DFT results

## clean Mo(110) surface, MoOCl4 adsorbed on a full inhibitor layer of acetic acid (bound by AcOH → C2H3O* + O* + ½ H2; 3.9 per nm²), less one molecule per cell,, surface cell area 1.54 nm², p = 10 Pa
transition-state theory on rev-vdW-DF2//r²SCAN+rVV10 results
remark: not checked against measurements; with estimated vibrations
log10 θ_eq of the intact molecule at 400 °C, neglecting reactions: 0.0